Simulation summary

Task: estimate the r²SCAN+U result for YMo(BO3)2 [R-3, no. 148].
Answer: maximum atomic magnetic moment μ_max 1.83 Bohr magnetons, μ_0M_s 0.00 T and magnetic energy difference ΔE = E_other − EFM (lowest-energy other order) -1 meV per magnetic atom

Task: estimate the r²SCAN+U result for Cr2VF6 [P21/c].
Answer: maximum atomic magnetic moment μ_max 3.13 Bohr magnetons, μ_0M_s 1.12 T and magnetic energy difference ΔE = E_other − EFM (lowest-energy other order) 2.4 meV per magnetic atom

Q: What does r2SCAN meta-GGA give for HfTiMn2Al2 intermetallic [Imm2, no. 44]?
A: The maximum atomic magnetic moment μ_max is 3.11 Bohr magnetons, the μ_0M_s is 0.00 T and the magnitude of the spin polarisation P at the Fermi energy is 0.0 %.

Q: What does r2SCAN meta-GGA give for Li2MnTeSe [R3m, no. 160]?
A: The maximum atomic magnetic moment μ_max is 4.34 Bohr magnetons, the μ_0M_s is 0.00 T and the magnetic energy difference ΔE = E_other − EFM (lowest-energy other order) is -48 meV per magnetic atom.

Q: What does r2SCAN meta-GGA give for CuPdCr4S8 (copper palladium chromium sulfide) [F-43m, no. 216]?
A: The maximum atomic magnetic moment μ_max is 2.65 Bohr magnetons, the μ_0M_s is 0.45 T, the magnitude of the spin polarisation P at the Fermi energy is 54 % and the magnetic energy difference ΔE = E_other − EFM (lowest-energy other order) is 29 meV per magnetic atom.

Task: estimate the r²SCAN+U result for AgFeCrF7 [Cc].
Answer: maximum atomic magnetic moment μ_max 4.03 Bohr magnetons, μ_0M_s 0.00 T and magnetic energy difference ΔE = E_other − EFM (lowest-energy other order) -48 meV per magnetic atom

Q: What does DFT (PBE) give for CeFe4Pd11 intermetallic [C2/m, no. 12]?
A: The maximum atomic magnetic moment μ_max is 3.33 Bohr magnetons, the μ_0M_s is 0.00 T, the magnitude of the spin polarisation P at the Fermi energy is 0.0 % and the magnetic energy difference ΔE = E_other − EFM (lowest-energy other order) is -6 meV per magnetic atom.

Task: estimate the r2SCAN meta-GGA result for FePt2Cu intermetallic [I4/mmm, no. 139].
Answer: maximum atomic magnetic moment μ_max 3.44 Bohr magnetons, μ_0M_s 0.86 T, magnitude of the spin polarisation P at the Fermi energy 30 % and magnetic energy difference ΔE = E_other − EFM (lowest-energy other order) 109.3 meV per magnetic atom

Q: What does r²SCAN+rVV10 give for MnSe [P-3m1]?
A: The maximum atomic magnetic moment μ_max is 4.26 Bohr magnetons, the μ_0M_s is 0.00 T and the magnetic energy difference ΔE = E_other − EFM (lowest-energy other order) is -124 meV per magnetic atom.

Task: estimate the r2SCAN meta-GGA result for Li4MgNi3O8 (lithium magnesium nickel oxide) [R-3m, no. 166] (remark: the magnetic order is undecided).
Answer: maximum atomic magnetic moment μ_max 0.84 Bohr magnetons, μ_0M_s 0.18 T, magnitude of the spin polarisation P at the Fermi energy 100 % and magnetic energy difference ΔE = E_other − EFM (lowest-energy other order) 4 meV per magnetic atom

Q: What does r²SCAN+U give for CdMn3O4 (cadmium manganese oxide) [R-3m, no. 166]?
A: The maximum atomic magnetic moment μ_max is 4.27 Bohr magnetons, the μ_0M_s is 0.00 T and the magnetic energy difference ΔE = E_other − EFM (lowest-energy other order) is -52 meV per magnetic atom.

Q: What does r2SCAN meta-GGA give for AgMo4O6F14 [P-1, no. 2]?
A: The maximum atomic magnetic moment μ_max is 0.48 Bohr magnetons, the μ_0M_s is 0.00 T and the magnetic energy difference ΔE = E_other − EFM (lowest-energy other order) is -28 meV per magnetic atom.